First-principles data

| Crystal | Space group | Method | Remark | Magnetization M [μ_B/atom] |
|---|---|---|---|---|
| FeNi7 | Fm-3m | DFT (r2SCAN) | - | 1.02 |
| rhombohedral PrAlO3 | - | hybrid DFT (HSE06) | - | 0.40 |
| FeGa | Cmcm | r2SCAN+rVV10 | not the ground state | 1.15 |
| PrSF | P4/nmm | PBEsol+SOC | - | 0.65 |